polar orthorhombic HfO2 [Pca21], complex of an aluminum substitutional on hafnium and a titanium substitutional on hafnium, charge 0, spin 1/2, about C1 symmetry, nucleus: Hf with 7 O at 2.06 to 2.32 Å, 3.54 Å from the atom with the most spin; DD-PBE0 on HSE06 geometries (remark: a lower, rearranged state exists; the electron may be partly the host's own; the isotropic part lacks core polarization); isotropic ¹⁷⁷Hf hyperfine coupling a -4.41 MHz; axial ¹⁷⁷Hf hyperfine coupling b (A∥ = a + 2b) 0.30 MHz